Computed values

Calculations on a neutral Mn-site vacancy (V_Mn) in LaMn2Rh3 (#191) (36-site supercell) with PBEsol yield a DOS near EF (about ±0.4 eV) of 0.803 states/eV per atom, a spin polarisation in the vicinity of the Fermi level of 11.62 %, a total spin magnetic moment of the cell of 36.9 μB and a largest atomic spin magnetic moment of 3.204 μB.
With PBEsol, we obtain for a Nb dopant on a Si site (Nb_Si) in thortveitite-type lutetium pyrosilicate (substituted fraction x = 1/6) a total spin magnetic moment of the cell of 1 μB.
Calculations on an I dopant on a Te site (I_Te) (site 2 of 4) in CdHg2Te3 (#25) (substituted fraction x = 1/12) with HSE06 (remark: doubtful) yield an energy of substitution of 0.49 eV.
With vdW-DF, we obtain for an O dopant on a N site (O_N) (site 3 of 8) in ordered Ga0.25Al0.75BN2 (#8) (substituted fraction x = 1/16) (remark: doubtful: the cells may differ in a second way, such as a distortion that only some of them made, so their differences needn't come from the stated change) a theoretical widest gap in the density of states around EF of 2.570 eV.
Calculations on Ba2PtZn3Ga4 (#115) with r2SCAN yield an a-axis lattice constant of 4.504 angstrom and a unit-cell parameter c of 10.73 angstrom.
With HSE06, we obtain for Hf substituting for Nb in NbVO5 (Pmn21) (25% Hf) a theoretical widest gap in the density of states around EF of 2.765 eV, a theoretical HOMO-LUMO energy gap ΔEHL of 2.765 eV, a total spin magnetic moment of the cell of 1 μB and a largest atomic spin magnetic moment of 0.853 μB.
With PBEsol, we obtain for a (100)-oriented film of RbIn4I5 (~11 Å thick ({310} of the parent cubic lattice), outermost In replaced by Li) an average distance from each atom to its closest neighbor of 3.082 angstrom, a vertical distance between the top and bottom atoms of 9.226 angstrom and a first-neighbor distance from a substitutional site to the film's host atoms of 2.639 angstrom.
Calculations on Ta4AlSi (#97) with PBEsol yield a DOS near EF (about ±0.2 eV) of 0.616 states/eV per atom, a G_Hill of 120.8 GPa, a Young's modulus (Voigt–Reuss–Hill average) of 303.6 GPa, a single-crystal elastic constant C11 of 326.0 GPa, a single-crystal elastic constant C12 of 171.1 GPa and a single-crystal elastic constant C13 of 128.1 GPa.
Calculations on a (100)-oriented film of CrP2 (chromium diphosphide) (thickness of about 7 Å, with substitution of the outermost Cr by Mo) with PBEsol yield an average distance from each atom to its closest neighbor of 2.342 angstrom, a vertical distance between the top and bottom atoms of 5.571 angstrom and a first-neighbor distance from a substitutional site to the film's host atoms of 2.381 angstrom.
Calculations on a S dopant on a F site (S_F) in MgTl2MnF6 (#225) (substituted fraction x = 1/18) with r2SCAN (remark: doubtful) yield an energy of substitution of 4.51 eV.
Calculations on the (100) surface of K3VO4 (I-42m) (8.3 Å film) with HSE06 yield a theoretical energy gap of 3.94 eV.
With r2SCAN, we obtain for F substituting for O (next to 2 Zr) in Ba3Zr2TaO9 (P-3m1) (1 in 18) a DOS near EF (about ±0.4 eV) of 0.223 states/eV per atom.
With PET-OMAD-S (machine-learned potential), we obtain for the (110) surface of ZrAgAl (I4mm) (10.7 Å film) a surface energy σ of 1.52 J/m2.
With r2SCAN, we obtain for the (100) surface of AuInTe2 (#4) (13.7 Å thin film) a theoretical lowest direct bandgap of 0.900 eV.
With HISS, we obtain for the (010) surface of Ba3Pd2Cu2 (C2/m) (10.9 Å film) (remark: doubtful: it includes the strain energy of another functional's geometry) a surface energy σ of 0.64 J/m2.
With LDA, we obtain for the (100) surface of LiO3 (lithium ozonide) (#44) (5.4 Å thin film) an E_vac − E_VBM of 6.00 eV.